| Formula | Symmetry | Method | Arithmetic mean of the Voigt and Reuss shear moduli [GPa] | Isotropic Young's modulus in the Voigt–Reuss–Hill (VRH) scheme [GPa] | Isotropic Poisson ratio (VRH) | Aggregate compressional wave velocity VP [km s⁻¹] | S-wave velocity of the polycrystalline material [km s⁻¹] | Elastic Debye temperature θD [K] |
|---|---|---|---|---|---|---|---|---|
| Mg2CdZnS4 | Cm | PET-OMAD-S (machine-learned potential) | 19.20 | 52.10 | 0.357 | 5.097 | 2.407 | 286.9 |
| monoclinic BaVAs₂O₈ | C2/m, #12 | CHGNet 0.3.0 (machine-learned potential) | 23.58 | 59.86 | 0.269 | 4.191 | 2.354 | 315.1 |